According to PBEsol, Fe5SbAs3 (Imm2) (+6.75% shear strain between [001] and [100]) has a magnetic moment of 0.76 μB/atom.

At the BEEF-vdW level, triclinic C30H16N9 (P-1) (external pressure of 2 GPa) shows a magnetic moment of 0.00 μB/atom.

At the WC level, tetragonal Fe3Pt2Pd3 (P-4m2) shows a magnetic moment of 1.35 μB/atom.

According to LDA, orthorhombic CdSr2MnO5 (Immm) (remark: not the ground state) has a magnetic moment of 0.33 μB/atom.

At the vdW-DF-C09 level, CrMn2Pt (Fm-3m) (remark: doubtful) shows a magnetic moment of 1.20 μB/atom.

According to MVS, monoclinic FePtNi4 (C2/m) has a magnetic moment of 1.06 μB/atom.

At the r2SCAN level, tetragonal FeCo8 (I4/mmm) shows a magnetic moment of 1.92 μB/atom.

At the M06-SX level, tetragonal Zr3Cr2C2N3 (I4mm) shows a magnetic moment of 0.60 μB/atom.

According to r2SCAN, PuIn3 (P4/mmm) (+0.8% biaxial strain in the (001) plane) (remark: not the ground state) has a magnetic moment of 0.00 μB/atom.

At the LDA level, cubic MnCo (Pm-3m) shows a magnetic moment of 1.94 μB/atom.

According to optB88-vdW+SOC, Co3PtNi2 (P2/m) has a magnetic moment of 1.10 μB/atom.

At the r²SCAN0 level, monoclinic LiRuO3 (P21/c) (remark: doubtful) shows a magnetic moment of 0.20 μB/atom.

At the r2SCAN level, trigonal Ni7Cu2 (P-31m) (external pressure of 8 GPa) shows a magnetic moment of 0.48 μB/atom.

At the mBEEF level, hexagonal Mn4NiC2As (P-6m2) (+1.6% equibiaxial strain in (11-20), other strain components zero) shows a magnetic moment of 1.28 μB/atom.

According to optB88-vdW, trigonal AgCo4Ni3 (P3m1) (biaxially strained by -2.25% in the (0001) plane) has a magnetic moment of 0.99 μB/atom.

At the HSE06 level, tetragonal Fe3GaCd2 (P4/mmm) (remark: doubtful: the cells may differ in a second way, such as a distortion that only some of them made, so their differences needn't come from the stated change) shows a magnetic moment of 1.42 μB/atom.